First-principles data

With MEAM (force field), we obtain for L10 FePt (No. 123) an E − E(CsCl-type) of -256.1 meV per atom.

With SevenNet-0 (machine-learned potential), we obtain for FeNi (No. 166) an E − E(CsCl-type) of -45.76 meV per atom.